{"compound": "MgVSi₂O₆", "space_group": "C2/c", "method": "r2SCAN+U", "⟨q_Bader⟩(Mg) [e]": 1.77, "⟨q_Bader⟩(V) [e]": 1.56, "⟨q_Bader⟩(Si) [e]": 3.33, "⟨q_Bader⟩(O) [e]": -1.66}